We ran r²SCAN+rVV10 on K₂BaThSe₄ (P2/m) and found that its Th quadrupolar coupling magnitude is 1401 MHz and its highest zero-field quadrupole resonance frequency of the Th nuclei is 372 MHz.

We ran r2SCAN on CaSc2Pd9 (P4/mmm) and found that its Sc quadrupolar coupling magnitude is 0.471 MHz and its highest zero-field quadrupole resonance frequency of the Sc nuclei is 0.101 MHz.